Computed values

With DFT-r2SCAN, we obtain for AsSbSc₂Zr₂ (I4mm) a 5p orbital population per Sb atom (occupied states) of 3.9, an antimony 5p band centre (filled states only, Fermi level at zero) of -3.49 eV, a 4s orbital population per As atom (occupied states) of 1.6, an arsenic 4s band centre (filled states only, Fermi level at zero) of -11.58 eV, a 4p orbital population per As atom (occupied states) of 4.0 and an arsenic 4p band centre (filled states only, Fermi level at zero) of -3.66 eV.

With r2SCAN+rVV10, we obtain for ordered HgSe₀.₅S₀.₅ (I-42d) a 5d orbital population per Hg atom (occupied states) of 10, a mercury 5d band centre (filled states only, Fermi level at zero) of -6.64 eV, a 4p orbital population per Se atom (occupied states) of 5.0, a selenium 4p band centre (filled states only, Fermi level at zero) of -2.53 eV, a 3p orbital population per S atom (occupied states) of 5.0 and a sulfur 3p band centre (filled states only, Fermi level at zero) of -2.97 eV.

Calculations on La₂OSnY (P4/mmm) with DFT-r2SCAN yield a 5d orbital population per La atom (occupied states) of 2.2, a lanthanum 5d band centre (filled states only, Fermi level at zero) of -2.06 eV, a 4f orbital population per La atom (occupied states) of 0.2, a lanthanum 4f band centre (filled states only, Fermi level at zero) of -1.96 eV, a 4d orbital population per Y atom (occupied states) of 1.7 and an yttrium 4d band centre (filled states only, Fermi level at zero) of -2.10 eV.

Calculations on MgScTiS4 (Imma) with DFT-r2SCAN yield a 3d orbital population per Sc atom (occupied states) of 1.6, a 3d orbital population per Ti atom (occupied states) of 2.6, a titanium 3d band centre (filled states only, Fermi level at zero) of -2.72 eV, a 3p orbital population per S atom (occupied states) of 5.0 and a sulfur 3p band centre (filled states only, Fermi level at zero) of -3.65 eV.

With r2SCAN+U+rVV10, we obtain for CsV2I8 (P-1) a 5p orbital population per Cs atom (occupied states) of 6.0, a cesium 5p band centre (filled states only, Fermi level at zero) of -7.92 eV, a 3d orbital population per V atom (occupied states) of 3.6, a vanadium 3d band centre (filled states only, Fermi level at zero) of -1.90 eV, a 5p orbital population per I atom (occupied states) of 5.3 and an iodine 5p band centre (filled states only, Fermi level at zero) of -1.94 eV.

Calculations on Ga₄Mn₂Y (I4/mmm) with DFT-r2SCAN yield a 4d orbital population per Y atom (occupied states) of 2.3, an yttrium 4d band centre (filled states only, Fermi level at zero) of -2.82 eV, a 3d orbital population per Mn atom (occupied states) of 5.7, a manganese 3d band centre (filled states only, Fermi level at zero) of -2.57 eV, a 4s orbital population per Ga atom (occupied states) of 1.1 and a gallium 4s band centre (filled states only, Fermi level at zero) of -7.09 eV.

Calculations on full-Heusler Co₂GaTi with DFT-r2SCAN yield a 3d orbital population per Co atom (occupied states) of 7.9, a cobalt 3d band centre (filled states only, Fermi level at zero) of -2.38 eV, a 3d orbital population per Ti atom (occupied states) of 3.0, a titanium 3d band centre (filled states only, Fermi level at zero) of -2.54 eV, a 4s orbital population per Ga atom (occupied states) of 1.2 and a gallium 4s band centre (filled states only, Fermi level at zero) of -7.87 eV.

Calculations on Au₄HfZn₂ (R-3m) with DFT-r2SCAN yield a 5d orbital population per Hf atom (occupied states) of 3.4, a hafnium 5d band centre (filled states only, Fermi level at zero) of -3.22 eV, a 5d orbital population per Au atom (occupied states) of 9.7, a gold 5d band centre (filled states only, Fermi level at zero) of -4.97 eV, a 3d orbital population per Zn atom (occupied states) of 10 and a zinc 3d band centre (filled states only, Fermi level at zero) of -7.84 eV.

Calculations on La₂Ni₃Si₄Zn (P-4m2) with DFT-r2SCAN yield a 5d orbital population per La atom (occupied states) of 2.5, a lanthanum 5d band centre (filled states only, Fermi level at zero) of -2.87 eV, a 4f orbital population per La atom (occupied states) of 0.2, a lanthanum 4f band centre (filled states only, Fermi level at zero) of -1.93 eV, a 3d orbital population per Ni atom (occupied states) of 8.9 and a nickel 3d band centre (filled states only, Fermi level at zero) of -2.13 eV.

Calculations on Br₆Eu₄O (P6₃mc) with r2SCAN+rVV10 yield a 4p orbital population per Br atom (occupied states) of 5.3 and an occupied Br 4p band center relative to the valence band maximum of -5.20 eV.

With r2SCAN+rVV10, we obtain for I₃InSr (Cmcm) a 5s orbital population per In atom (occupied states) of 2.0, an occupied In 5s band center relative to the valence band maximum of -2.52 eV, a 5p orbital population per In atom (occupied states) of 0.9, a 5p orbital population per I atom (occupied states) of 5.6 and an occupied I 5p band center relative to the valence band maximum of -1.71 eV.

Calculations on BiRbSSe (R3m) with r2SCAN+rVV10 yield a 4p orbital population per Rb atom (occupied states) of 6.0, an occupied Rb 4p band center relative to the valence band maximum of -10.44 eV, a 6s orbital population per Bi atom (occupied states) of 2.0, an occupied Bi 6s band center relative to the valence band maximum of -9.54 eV, a 6p orbital population per Bi atom (occupied states) of 2.2 and a 4p orbital population per Se atom (occupied states) of 4.8.